ZrTiSnS$_{6}$ [Cm] was studied in r2SCAN+D3(BJ), where its calculated direct band gap equals 0.946 eV.